First-principles data

[DD-r2SCAN + one-dimensional multiphonon theory with HSE06 coupling] wurtzite gallium mononitride (space group P6_3mc), magnesium–beryllium defect pair (Mg_{Ga}–Be_{Ga}), N↑ − N↓ equivalent to 1 μB at q = -1 and 0 μB at q = -2 (remark: the pair isn't bound at some charges; from an extrapolated curve; near or past the s-wave limit, so it only shows fast capture; such values missed their lab check badly, and real capture can be far faster): direct multiphonon-emission cross section for valence-band hole capture at 300 K, q = -2 = 3.6e-14 cm²
[HSE06-D3(BJ)//r2SCAN+rVV10] β-Si3N4(0001) with 6.0 NH2 and 6.0 NH per nm², reaction N-WCl4* + NH3 + NH3 → N-WCl3(NH2)* + NH3·HCl (co-reactant's ligand exchange; following N-H* + WCl5 → N-WCl4* + HCl; the grafted W is bonded to one N of the surface; one surface proton has also moved), 1.50 nm² cell (remark: r2SCAN+rVV10 missed its lab check on barriers): barrier height referenced to the adsorbed state = 1.11 eV, relative energy of the transition state (zero = separated reactants) = -0.19 eV, reverse barrier from an intermediate = 0.63 eV
[r2SCAN+rVV10 on rescaled PBEsol geometries] wolfram (W) (space group Im-3m), ledge along [01-1] characteristic of vicinal planes tilted towards (111) from the (211) face, single-layer height, without reconstruction (remark: this method missed its lab check; not converged with the slab's thickness or the k-mesh; run without spin, though a magnetic state lies lower; depends on the convention for the terraces' area, here their perpendicular projection): step energy ratio β/β_[-111] (per unit length) = 1.26, step formation energy β per unit length extrapolated to infinite terrace width from 6.4–14.6 Å wide terraces = 107.2 meV/Å
[r2SCAN with a full core hole] a-InGaO (In:Ga = 1:5), O atom (neighbours Ga at 1.83 Å (which has 4 O), Ga at 1.88 Å (4 O), Ga at 1.92 Å (4 O); 2.42 Å from the defect) at an O vacancy (charge +2; the missing O was bonded to 3 Ga; nearest metals Ga at 2.2 Å, Ga at 2.6 Å, Ga at 2.9 Å, Ga at 3.1 Å and Ga at 3.1 Å), broadening of 1 eV, energy axis shifted so the ZnO peak matches experiment (remark: not checked against measurements; a learned potential made the glass): O K-edge σ_abs at peak 1 of 2 = 1.22 Mb, O K-edge XAS peak cross-section (peak 2 of 2) = 0.36 Mb
[rev-vdW-DF2] reaction Al(iPr-amd)Cl* → AlCl* + iPr-amd* on Al/Cu-terminated θ-CuAl2(101), iPr-amd: N,N'-diisopropylacetamidinate: dTS(Al-N), breaking bond = 3.33 angstrom, magnitude of the imaginary vibrational wavenumber at the saddle point, slab kept rigid = 21 cm^-1, net Bader charge of the adsorbate at the transition state = -0.51 e, E_ZPE(TS) − E_ZPE(IS) = -0.03 eV
[DD-r2SCAN] bixbyite diindium trioxide, nitrogen in an interstitial position, N↑ − N↓ equivalent to 2 μB at q = +1 and 1 μB at q = 0 (remark: the host also self-traps holes; from an extrapolated curve; such barriers missed their lab check, and real ones can be far lower): non-radiative hole-capture barrier by Marcus theory, starting from charge state 0 = 0.42 eV
[rev-vdW-DF2//r2SCAN+rVV10] fluorinated monoclinic HfO2(-111), with 18.3 F per nm², reaction Hf* + 4 F* + 3 HCOOH(g) → Hf vacancy + HfF(HCOO)3(g) + 3 HF(g) at a top Hf atom (originally bonded to 6 F; already out on the surface, 6.3 Å from its lattice site), in a rebuilt form of the surface, 1.31 nm² cell (remark: r2SCAN+rVV10 missed its lab check on which materials etch; the surface has many rebuilt forms, and lower ones may exist; the surface is metastable, as it has a lower form): overall reaction energy per removed atom = 2.64 eV
[harmonic transition-state theory on optB88-vdW//rev-vdW-DF2] NH3_ads + F_ads → NH2_ads + HF_ads on mixed Al/Cu-terminated η2-CuAl(001) (b < c < a) (remark: the same calculation in rev-vdW-DF2 missed its lab check on barriers): common logarithm of the rate constant of the back reaction in s⁻¹ per site, at 300 °C and unit coverages = 9.3
[DFT-r2SCAN] niobium trialuminide (NbAl3) (space group I4/mmm), TiAl3-type (D022) structure, pulled in tension along [100] under a constant hydrostatic pressure of 4 GPa, other stresses allowed to relax, with stress and strain zeroed at the pressurized state (remark: past the first instability in r2SCAN): true stress at 15% elongation = 26.6 GPa, true stress at 16.2% elongation = 26.4 GPa, true stress at 17.5% elongation = 20.1 GPa
[DFT-r2SCAN] a-GaZnO (Ga:Zn = 1:2), O atom (bonded to 4 Zn; 2.98 Å from the defect) at an O vacancy holding one H (charge -1; as H on metal; the missing O was bonded to 1 Ga and 3 Zn; nearest metals Zn at 1.3 Å, Ga at 1.7 Å, Zn at 2.0 Å, Zn at 2.1 Å and Zn at 3.2 Å) (remark: not checked against measurements; a learned potential made the glass; it may ionize in a larger cell; metals trap two of the electrons, and in HSE06 such forms are almost never as stable as charge +1; without the cell's charged background, about 0.2 eV higher per unit of positive charge; with the core hole its sign may differ): initial-state O 1s core-level binding energy shift relative to the O average in the defect-free film = -0.10 eV, initial-state O 1s core-level binding energy shift relative to the same atom in the defect-free structure = 0.07 eV
[harmonic transition-state theory on r2SCAN+rVV10//rev-vdW-DF2] reaction CoCp2* → Co(Cp)* + (Cp)* on Co/Si-terminated CoSi(100) precovered with 20.5 Co per nm², surface cell area 1.56 nm² (remark: the same calculation in rev-vdW-DF2 missed its lab check on clean surfaces' barriers; the energy of spin polarization is rev-vdW-DF2's; it may split as it lands; the path may rise further; only an estimate, as no saddle converged; the slab's lower magnetic state isn't used; may be too fast, as any rise to the separated fragments isn't counted; may be off by tenths of an eV, from the treatment of spin): log10 of the forward rate coefficient in s⁻¹ at 200 °C = 6.9, log10 of the forward rate coefficient in s⁻¹ at 300 °C = 7.9, log10 of the forward rate coefficient in s⁻¹ at 400 °C = 8.6
[DFT-r2SCAN] a-GaZnO (Ga:Zn = 1:1), Zn atom (with a share of the trapped electrons; neighbours O at 2.00, 2.08 and 2.24 Å; nearest metal Zn at 2.42 Å; 2.84 Å from the defect) at an O vacancy holding one H (charge -1; as H on metal; the missing O was bonded to 1 Ga and 2 Zn; nearest metals Ga at 1.7 Å, Zn at 2.0 Å, Zn at 2.3 Å, Zn at 2.8 Å and Ga at 3.6 Å) (remark: such values missed their lab check; a learned potential made the glass; it may ionize in a larger cell; metals trap two of the electrons): zinc-67 quadrupolar coupling C_Q = -14.1 MHz, asymmetry parameter η of the electric field gradient tensor = 0.32